Calculated properties

Ba$_2$TlIn (space group Amm2) was studied in r2SCAN, where its Bader partial charge averaged over Ba sites equals 1.09 e, its Bader partial charge averaged over Tl sites equals -1.10 e and its Bader partial charge averaged over In sites equals -1.07 e.
Within r2SCAN, TaVAl (space group Amm2) is found to have a Bader partial charge averaged over Ta sites of 0.25 e and a Bader partial charge averaged over V sites of -0.01 e.
C12H32Br2NiO4S6 (space group P-1) was studied in r2SCAN+rVV10, where its Bader partial charge averaged over Ni sites equals 0.78 e, its Bader partial charge averaged over H sites equals 0.21 e, its Bader partial charge averaged over C sites equals -0.10 e, its Bader partial charge averaged over O sites equals -1.24 e, its Bader partial charge averaged over S sites equals 0.00 e and its Bader partial charge averaged over Br sites equals -0.73 e.
Within r2SCAN, BaMg3Ag (space group P63/mmc) is found to have a Bader partial charge averaged over Ba sites of 0.92 e, a Bader partial charge averaged over Mg sites of 0.48 e and a Bader partial charge averaged over Ag sites of -2.36 e.
Within r2SCAN+rVV10, SrAgCl4 (space group Pmmn) is found to have a Bader partial charge averaged over Ag sites of 0.84 e, a Bader partial charge averaged over Sr sites of 1.65 e and a Bader partial charge averaged over Cl sites of -0.62 e.
Au(NO2)(NO3)4 (space group P21/c) was studied in r2SCAN+rVV10, where its Bader partial charge averaged over Au sites equals 1.32 e, its Bader partial charge averaged over N sites equals 0.92 e and its Bader partial charge averaged over O sites equals -0.42 e.
Within r2SCAN, ordered Zr$_{0.2}$Ti$_{0.8}$Fe (space group P4/mmm) is found to have a Bader partial charge averaged over Zr sites of 1.18 e, a Bader partial charge averaged over Ti sites of 1.19 e and a Bader partial charge averaged over Fe sites of -1.19 e.
Within r2SCAN, MgZrIrCu (space group F$\bar{4}$3m) is found to have a Bader partial charge averaged over Mg sites of 1.59 e, a Bader partial charge averaged over Zr sites of 1.63 e, a Bader partial charge averaged over Ir sites of -2.44 e and a Bader partial charge averaged over Cu sites of -0.78 e.
Ca2PtCu2 (space group Immm) was studied in r2SCAN, where its Bader partial charge averaged over Ca sites equals 1.35 e, its Bader partial charge averaged over Pt sites equals -1.62 e and its Bader partial charge averaged over Cu sites equals -0.54 e.
Sc$_4$MgRh$_3$ (space group P4/mmm) was studied in r2SCAN, where its Bader partial charge averaged over Sc sites equals 1.47 e, its Bader partial charge averaged over Mg sites equals 1.27 e and its Bader partial charge averaged over Rh sites equals -2.39 e.
Within r2SCAN+rVV10, Fr$_2$ScTe$_3$ (space group Cmcm) is found to have a Bader partial charge averaged over Fr sites of 0.77 e, a Bader partial charge averaged over Sc sites of 1.64 e and a Bader partial charge averaged over Te sites of -1.06 e.
Mg$_6$PdBi$_2$ (space group P$\bar{6}$2m) was studied in r2SCAN, where its Bader partial charge averaged over Mg sites equals 1.47 e, its Bader partial charge averaged over Pd sites equals -4.23 e and its Bader partial charge averaged over Bi sites equals -2.29 e.
Pd$_3$AgAu (space group C2/m) was studied in r2SCAN, where its Bader partial charge averaged over Pd sites equals -0.01 e, its Bader partial charge averaged over Ag sites equals 0.20 e and its Bader partial charge averaged over Au sites equals -0.17 e.
Within r2SCAN, LaZnGe (space group P$\bar{6}$m2) is found to have a Bader partial charge averaged over La sites of 1.49 e, a Bader partial charge averaged over Zn sites of -0.37 e and a Bader partial charge averaged over Ge sites of -1.13 e.
Within r2SCAN, Cs$_7$O (space group P$\bar{6}$m2) is found to have a Bader partial charge averaged over Cs sites of 0.21 e and a Bader partial charge averaged over O sites of -1.45 e.
Li2C2O4 (space group P21/c) was studied in r2SCAN, where its Bader partial charge averaged over Li sites equals 0.91 e, its Bader partial charge averaged over C sites equals 1.76 e and its Bader partial charge averaged over O sites equals -1.34 e.
K2NaLiI4 (space group Imma) was studied in r2SCAN+rVV10, where its Bader partial charge averaged over K sites equals 0.82 e, its Bader partial charge averaged over Na sites equals 0.87 e, its Bader partial charge averaged over Li sites equals 0.92 e and its Bader partial charge averaged over I sites equals -0.86 e.
Within r2SCAN, La$_4$In$_2$C (space group I4$_1$/amd) is found to have a Bader partial charge averaged over La sites of 1.20 e, a Bader partial charge averaged over In sites of -1.40 e and a Bader partial charge averaged over C sites of -2.01 e.
Zr4Zn (space group I4/m) was studied in r2SCAN, where its Bader partial charge averaged over Zr sites equals 0.30 e and its Bader partial charge averaged over Zn sites equals -1.17 e.
Within r2SCAN, Li4FeN2 (space group P-1) is found to have a Bader partial charge averaged over Li sites of 0.86 e, a Bader partial charge averaged over Fe sites of 0.45 e and a Bader partial charge averaged over N sites of -1.95 e.
Within r2SCAN+rVV10, C$_{10}$H$_{11}$N$_3$O$_5$ (space group P$\bar{1}$) is found to have a Bader partial charge averaged over C sites of 0.41 e, a Bader partial charge averaged over H sites of 0.27 e, a Bader partial charge averaged over O sites of -0.95 e and a Bader partial charge averaged over N sites of -0.77 e.
Cs3Eu(AsO4)2 (space group P21/m) was studied in r2SCAN, where its Bader partial charge averaged over Cs sites equals 0.87 e, its Bader partial charge averaged over Eu sites equals 2.19 e, its Bader partial charge averaged over As sites equals 2.79 e and its Bader partial charge averaged over O sites equals -1.30 e.
Pd$_4$In (space group C2/m) was studied in r2SCAN, where its Bader partial charge averaged over Pd sites equals -0.21 e and its Bader partial charge averaged over In sites equals 0.83 e.
Ba$_6$Si$_2$Bi (space group Immm) was studied in r2SCAN, where its Bader partial charge averaged over Ba sites equals 0.92 e, its Bader partial charge averaged over Si sites equals -1.63 e and its Bader partial charge averaged over Bi sites equals -1.93 e.